clean (100)-oriented MgO surface, surface Mg atom (bonded to H and 5 O; 0.1 Å above the adsorbate-free surface's top heavy atom; one of 3 alike) beside reacted trisilylamine (rearranged), coverage 0.71 per nm² by HSE06 ΔSCF on r2SCAN+rVV10 geometries (remark: its lab check passed, but had no case like this; other products may be lower) -> Mg 2p3/2 core-level shift with respect to the substrate line 0.45 eV